DFT results

* Co3 Pd1 Si8 in Cmmm, No. 65, neutral vacant Si site (next to 4 Co and 6 Si), 24 atoms/cell: LDA density of states within about 0.4 eV of the Fermi level 0.376 states/eV per atom
* cubic lithium sulfide, substitutional Cl impurity at the S site, doped with 12.5% chlorine: WC (remark: doubtful) net spin moment of the cell 0.248 μB, largest spin moment on one atom 0.004 μB
* Bi2 Mn1 Te4 in R-3m, No. 166, sheet, number of layers: 2: r²SCAN+D3(BJ) electron affinity 3.99 eV
* Mo1 Se4 W1, sheet: PBEsol electron affinity 5.03 eV
* Al2 As3 Ga1 In3 P3 in Cm, No. 8: PBEsol+D3(BJ) mean electron effective mass 0.09 electron masses
* N3 Sc2 Y1 in P2/m, No. 10, neutral vacant N site (site 3 of 4), 24-atom simulation cell, with respect to the elemental phases: PW91 (remark: doubtful: it includes the strain energy of another functional's geometry) formation energy 3.89 eV
* SnSiGe2O8 in P-1: LDA (remark: doubtful: it includes the strain energy of another functional's geometry) formation energy -2.22 eV per atom
* Si4 Ta1 Ti1(110) in F222, No. 22, 4.1-Å-thick slab: PBEsol surface energy 2.18 J/m²
* Al1 In1 N2(010) in Pmc21, No. 26, 11.6-Å-thick slab: MACE-MPA-0 (machine-learned potential) surface energy 1.44 J/m²
* Al3 As1 B3 P5 in Pmm2, No. 25: PBE lattice constant a 3.539 Å, lattice constant b 10.57 Å, lattice constant c 5.275 Å
* InAl2N2P in P3m1: PET-MAD-S 1.6 (machine-learned potential) lowest optical phonon at the zone centre (negative if imaginary) 112.6 cm⁻¹
* In1 Sb1 Te3 in R3m, No. 160, sheet, number of layers: 2: LDA (remark: doubtful) density of states within about 0.2 eV of the Fermi level 0.130 states/eV per atom
* cubic nickel diphosphide(001) in Pa-3, No. 205, 5.4-Å-thick slab: PBEsol computed smallest direct gap 0.431 eV [expt.: bulk NiP2 (monoclinic, C2/c): band gap = 0.5 eV (polycrystal, thermal gap extrapolated to 0 K, resistivity vs temperature)]
* Al2 As1 Ga1 Sb2 in Imm2, No. 44: MACE-MPA-0 (machine-learned potential) volume 27.7 Å³ per atom
* B4 Co1 Fe2 Ni1 in Pm, No. 6: MS2 (remark: doubtful: it includes the strain energy of another functional's geometry) formation energy -0.25 eV per atom
* MgZnSnO4 in Pmc21: HSE03 (remark: doubtful: it includes the strain energy of another functional's geometry) energy of mixing from Mg2SnO4 and Zn2SnO4 in the Pbam structure 8.157 meV/atom
* W2GeSi3 in P4mm, (110) surface, 6.9 Å film: r2SCAN work function 4.36 eV
* YGa2 in P6/mmm, (11-20) surface, 12.7 Å film: PBE mean distance to the nearest neighbour 2.713 Å, distance between the film's outermost nuclei 11.12 Å, shortest distance between two atoms 2.443 Å
* Al3 As2 Ga2 Sb3(010) in Cm, No. 8, 8.5-Å-thick slab: PW91 ionization potential 4.81 eV
* hexagonal yttrium oxide(0001) in P-3m1, No. 164, 17.7-Å-thick slab: r2SCAN (remark: doubtful: it includes the strain energy of another functional's geometry) surface energy 0.91 J/m² [expt.: Y2O3 (cubic, Ia-3): mean surface energy = 1.66 J/m² (surface enthalpy)]
* Ba1 O9 Sr2 Ti3 in P4/mmm, No. 123: HSE06 computed widest gap near the Fermi level 3.276 eV, computed gap between filled and empty levels 3.276 eV
* Ge2 S1 Se1, neutral vacant Se site in a sheet, 32-atom simulation cell, with respect to the elemental phases: PBEsol (remark: doubtful) formation energy 2.01 eV
* Al6 Ni1 Pt3 in P3m1, No. 156, substitutional Hg impurity at the Al site (site 1 of 6), doped with 16.7% mercury: r2SCAN density of states within about 0.4 eV of the Fermi level 0.272 states/eV per atom
* Ge2 Hf1 O8 Zr1 in I-4, No. 82, neutral vacant Ge site (site 1 of 2), 24 atoms/cell: PBE mean outward shift of the defect site's first shell of neighbours 0.190 Å, largest shift of a host atom 0.203 Å